Calculated properties

[ωB97M-V//ωB97X-D3(BJ)] GaCl2(CO)⁺ + Cl dissociation pathway of isolated GaCl3(CO)⁺ (remark: not checked against measurements): fragmentation energy at 0 K = 0.93 eV
[ωB97M-V//ωB97X-D3(BJ)] removal of a neutral NO fragment from Fe(CO)(NO)2⁺ in vacuum to leave Fe(CO)(NO)⁺ (remark: not checked against measurements; spin-contaminated; a ground state's spin is unsure): fragmentation energy at 0 K = 1.21 eV
[ωB97M-V//ωB97X-D3(BJ)] gas-phase dissociation RuMeCl⁻ → RuMe + Cl⁻ (remark: not checked against measurements): fragmentation energy at 0 K = 2.27 eV
[ωB97M-V//ωB97X-D3(BJ)] gas-phase dissociation CoCp(C2H4)⁺ → Co(C2H4) + Cp⁺ (remark: not checked against measurements; a ground state's spin is unsure; spin-contaminated): fragmentation energy at 0 K = 5.56 eV
[ωB97M-V//ωB97X-D3(BJ)] the gas-phase dissociation CH3CF2⁻ → CF2⁻ + CH3, parent molecule: 1,1-difluoroethyl radical (remark: not checked against measurements): fragmentation energy at 0 K = 3.09 eV
[ωB97M-V//ωB97X-D3(BJ)] the gas-phase dissociation LaCl3(SMe2)⁺ → LaCl2(SMe2)⁺ + Cl (remark: not checked against measurements): fragmentation energy at 0 K = 1.74 eV
[ωB97M-V//ωB97X-D3(BJ)] gas-phase dissociation InMe2(OAc)⁺ → InMe2⁺ + OAc (remark: not checked against measurements): fragmentation energy at 0 K = 1.83 eV
[ωB97M-V//ωB97X-D3(BJ)] gas-phase dissociation NbO(OMe)3⁻ → NbO(OMe)2 + OCH3⁻ (remark: not checked against measurements): fragmentation energy at 0 K = 3.14 eV
[ωB97M-V//ωB97X-D3(BJ)] the gas-phase dissociation C2F5I⁻ → C2F5 + I⁻, parent molecule: pentafluoroiodoethane (remark: not checked against measurements): fragmentation energy at 0 K = 0.64 eV
[ωB97M-V//ωB97X-D3(BJ)] the gas-phase dissociation BCl2(NMe3)⁻ (in loosely held pieces) → BCl(NMe3) + Cl⁻ (remark: not checked against measurements): fragmentation energy at 0 K = 0.93 eV
[ωB97M-V//ωB97X-D3(BJ)] AsO2H⁻(g) → As(O)H⁻(g) + O(g) (remark: not checked against measurements): fragmentation energy at 0 K = 4.24 eV
[ωB97M-V//ωB97X-D3(BJ)] removal of a neutral AsH3 fragment from SiCl2(AsH3)⁺ in vacuum to leave SiCl2⁺ (remark: not checked against measurements): fragmentation energy at 0 K = 1.77 eV
[ωB97M-V//ωB97X-D3(BJ)] the gas-phase dissociation Rh(Me-amd)(C2H4)⁺ → Rh(Me-amd) + C2H4⁺, Me-amd: N,N'-dimethylacetamidinato (remark: not checked against measurements; a ground state's spin is unsure): fragmentation energy at 0 K = 5.62 eV
[ωB97M-V//ωB97X-D3(BJ)] gas-phase dissociation GaMe3(OH2)⁺ → GaMe2(OH2) + CH3⁺ (remark: not checked against measurements): fragmentation energy at 0 K = 5.14 eV
[ωB97M-V//ωB97X-D3(BJ)] gas-phase dissociation BH(NEtMe)⁺ → BH + NEtMe⁺ (rearranged) (remark: not checked against measurements): fragmentation energy at 0 K = 3.65 eV
[ωB97M-V//ωB97X-D3(BJ)] CoF(OH)⁺ + F dissociation pathway of isolated CoF2(OH)⁺ (remark: not checked against measurements; a ground state's spin is unsure): fragmentation energy at 0 K = 1.70 eV
[ωB97M-V//ωB97X-D3(BJ)] MnBr2⁻(g) → MnBr⁻(g) + Br(g) (remark: not checked against measurements): fragmentation energy at 0 K = 4.03 eV
[ωB97M-V//ωB97X-D3(BJ)] gas-phase dissociation PhPO3H2⁻ → C6H6O3P⁻ (SMILES [O]P(=O)(O)c1ccccc1) + H, parent molecule: phenylphosphonic acid (remark: not checked against measurements; the ion is at best metastable): fragmentation energy at 0 K = 0.55 eV
[ωB97M-V//ωB97X-D3(BJ)] H⁺ elimination from PH2(NCO)⁺ in vacuum to yield PH(NCO) (remark: not checked against measurements): fragmentation energy at 0 K = 7.38 eV
[ωB97M-V//ωB97X-D3(BJ)] the gas-phase dissociation WF4(NH2)⁺ → WF3(NH2) + F⁺ (remark: not checked against measurements): fragmentation energy at 0 K = 14.09 eV
[ωB97M-V//ωB97X-D3(BJ)] gas-phase dissociation GaEtCl2⁺ → GaEtCl⁺ + Cl (remark: not checked against measurements): fragmentation energy at 0 K = 1.52 eV
[ωB97M-V//ωB97X-D3(BJ)] the gas-phase dissociation FeCp(SiH3)(CO)2⁺ → FeCp(SiH3)(CO) + CO⁺ (remark: not checked against measurements; the double hybrid and the other functionals disagree): fragmentation energy at 0 K = 8.44 eV
[ωB97M-V//ωB97X-D3(BJ)] FeCl(CO)2⁻(g) → Fe(CO)2⁻(g) + Cl(g) (remark: not checked against measurements; unsure, as CCSD(T) disagrees; spin-contaminated; a ground state's spin is unsure): fragmentation energy at 0 K = 5.22 eV
[ωB97M-V//ωB97X-D3(BJ)] IrCl2⁺ + Cl dissociation pathway of isolated IrCl3⁺ (remark: not checked against measurements; a ground state's spin is unsure): fragmentation energy at 0 K = 2.83 eV